Calculated properties

- Cu2Mg2Sr3As4 in P-3m1: r2SCAN+rVV10 directionally averaged hole effective mass (harmonic mean) 0.158 mₑ